Simulation summary

RhLa$_2$SrO$_6$ (space group No. 14) / r2SCAN meta-GGA / enthalpy of formation -2.71 eV per atom
Pt$_4$Ca$_3$Si$_4$ (space group No. 71) / r2SCAN meta-GGA / enthalpy of formation -0.97 eV per atom
KLaSiC$_4$N$_8$ (space group No. 18) / r2SCAN meta-GGA / enthalpy of formation -0.61 eV per atom
PtNi$_2$Fe (space group No. 119) / r2SCAN meta-GGA / enthalpy of formation -0.21 eV per atom
NpSr$_3$Na$_2$S$_6$ (space group No. 12) / r2SCAN+rVV10 / enthalpy of formation -2.08 eV per atom
Ba5Al5Sb (space group P-6m2) / r2SCAN meta-GGA / enthalpy of formation -0.54 eV per atom
Rb2MnF6 (space group Fm-3m) / r2SCAN+U / enthalpy of formation -2.94 eV per atom
Au$_2$PtFe (space group No. 99) / r2SCAN meta-GGA / enthalpy of formation -0.08 eV per atom
YGaGe2 (space group P4/mmm) / r2SCAN meta-GGA / enthalpy of formation -0.43 eV per atom
GaLaF$_6$ (space group No. 166) / r2SCAN meta-GGA / enthalpy of formation -3.66 eV per atom
Pd$_2$NiSb$_6$ (space group No. 162) / r2SCAN meta-GGA / enthalpy of formation -0.22 eV per atom
Rb2PtH4 (space group P42/mnm) / r2SCAN meta-GGA / enthalpy of formation -0.48 eV per atom
La2YAu3 (space group Cmmm) / r2SCAN meta-GGA / enthalpy of formation -0.85 eV per atom
Fe$_4$O$_9$P$_2$ (space group No. 14) / r2SCAN+U / enthalpy of formation -2.06 eV per atom
RbAsP$_2$O$_8$ (space group No. 147) / r2SCAN meta-GGA / enthalpy of formation -2.06 eV per atom
Al$_5$InSr$_3$Ba$_2$ (space group No. 187) / r2SCAN meta-GGA / enthalpy of formation -0.35 eV per atom